NiO₆SSr [P312] / HISS+SOC (remark: without LO-TO splitting) / top zone-centre optical mode 848 1/cm
MgN₄Sc₂Si [I4̄2m] / DFT (r2SCAN) / static relative permittivity 11
CdPb₄Se₃Te₂ [Cm] / hybrid DFT (HSE06) / mean atomic volume 31 Å^3/atom
VAl [Cmmm] / DFT (LDA) / near-Fermi-level density of states (DOS, window half-width ≈ 0.2 eV) 0.606 states/eV per atom / mean Fermi speed 3.806 10⁵ m/s
AgCs₂F₄Rb [Immm] / DFT-PBEsol (remark: doubtful: the cell and its end members may not have kept one structure) / enthalpy of mixing ΔH_mix from the Immm end members Cs₃AgF₄ and Rb₃AgF₄ 15.04 meV atom⁻¹
Mo₉TaTi₂ [Immm] / r2SCAN+SOC / near-Fermi-level density of states (DOS, window half-width ≈ 0.4 eV) 0.601 states/eV per atom / enthalpy of mixing ΔH_mix from the Immm end members TiMo₃ and TaMo₃ -0.729 meV atom⁻¹
AgTlSe2 [R-3m], -1.2% biaxial strain in the (11-20) plane / WC / theoretical bandgap energy 0.0 eV; vs measured: unstrained AgTlSe2 (phase not stated): band gap 0.72 eV
BaMg₂P₂ [I4/mmm] / DFT (r2SCAN) (remark: doubtful: two programs disagree under PBEsol) / phonon thermal conductivity along the c-axis at 300 K 2.019 W m-1 K-1
AsGaInP [P3m1], +1.6% biaxial strain in the (10-10) plane / GFN1-xTB (tight binding) / lowest optical-branch frequency at the BZ center (negative for an imaginary mode) 28.14 1/cm
CoCuTiW [Pmmm], -1% uniaxial strain along [001] / DFT (r2SCAN) / near-Fermi-level density of states (DOS, window half-width ≈ 0.2 eV) 0.835 states/eV per atom / mean Fermi speed 3.906 10⁵ m/s
F₆NaRh [R3̄] / DFT-PBEsol (remark: without LO-TO splitting) / top zone-centre optical mode 640 1/cm
Br₆MgRbSb [P312] / AM05 / mean atomic volume 38 Å^3/atom
InY₂Zn [Fm3̄m], +0.5% biaxial strain in the (110) plane / hybrid DFT (HSE06) / mean atomic volume 25 Å^3/atom
CuNiTaZn [F4̄3m] / HISS / near-Fermi-level density of states (DOS, window half-width ≈ 0.2 eV) 0.238 states/eV per atom / mean Fermi speed 5.571 10⁵ m/s
Ca2ZnF6 [P-3m1] / DFT (r2SCAN) / static relative permittivity 90
BiCo [P6₃/mmc], on the lattice of CoSb / DFT-PBEsol / lowest optical-branch frequency at the BZ center (negative for an imaginary mode) 133.3 1/cm